An In atom (neighbours O at 2.11, 2.15, 2.18, 2.21, 2.21 and 2.24 Å; nearest metal Ga at 2.94 Å; 4.65 Å from the defect) at an O vacancy (charge +1; the missing O was bonded to 2 Ga and 3 Zn; nearest metals Ga at 1.6 Å, Zn at 2.3 Å, Zn at 2.4 Å, Ga at 2.4 Å and Zn at 2.4 Å) in amorphous InGaZnO₄ with a low mass density of 5.53 g cm⁻³ was studied in HSE06 on r²SCAN geometries (remark: not checked against measurements; a learned potential made the glass; this method's Ga and In couplings were 30 to 70% too small in two measured radicals; the isotropic part lacks core polarization; this form is never the stable one in HSE06), where its isotropic ¹¹⁵In hyperfine coupling equals 82.6 MHz, its principal ¹¹⁵In hyperfine value (smallest in size) equals 80.4 MHz, its principal ¹¹⁵In hyperfine value (middle in size) equals 80.8 MHz and its principal ¹¹⁵In hyperfine value (largest in size) equals 86.5 MHz.